Computed values

Task: estimate the r2SCAN result for the (001) face of tetragonal YIn2 (I41/amd, no. 141).
Answer: molecular N2 adsorption energy (DFT, r2SCAN) -0.48 eV

Q: What does r2SCAN give for the (100) face of cubic Sm3GaC (Pm-3m, no. 221)?
A: The molecular N2 adsorption energy (DFT, r2SCAN) is -1.58 eV.

Task: estimate the r2SCAN result for the (001) face of orthorhombic Hf4O (Cmce, no. 64).
Answer: molecular N2 adsorption energy (DFT, r2SCAN) -4.05 eV

Q: What does r2SCAN give for the (11-21) face of hexagonal TiCrAs (P-62m, no. 189)?
A: The molecular N2 adsorption energy (DFT, r2SCAN) is -1.92 eV.